Task: estimate the r2SCAN+rVV10 result for a vacuum-separated HfO2 (100) slab containing 8 cation planes and constructed from the tetragonal structure (space group P42/nmc) (indexing cell 3.6 Å × 3.6 Å × 5.2 Å, NH3 uptake of 3 per 37 Å² per side) (remark: not checked against measurements; some molecules are loosely bound and turn easily; sensitive to the arrangement of H).
Answer: Δd_7,8/d_bulk (cation layers counted from the higher-vacuum-level face) -15.7 %

Q: What does r2SCAN+rVV10 give for an unsupported 8-cation-layer Hf0.5Zr0.5O2 (110) slab cleaved from the monoclinic P21/c phase (alternate-plane Hf/Zr ordering, ε_biaxial = +1.5%, bare surfaces) (remark: this method missed its lab check)?
A: The Δd_7,8/d_bulk (cation layers counted from the higher-vacuum-level face) is -17.3 %.

Q: What does r2SCAN+rVV10 give for a free-standing (100) film of 16 cation layers cut from tetragonal (P42/nmc) ZrO2 (indexed on a 3.6 × 3.6 × 5.2 Å cell, bare) (remark: this method missed its lab check)?
A: The deviation of the cation interplanar spacing d_7,8 from its bulk value (planes indexed from the surface, averaged over the two film surfaces) is -3.7 % and the deviation of the cation interplanar spacing d_8,9 from its bulk value (planes indexed from the surface, averaged over the two film surfaces) is 3.2 %.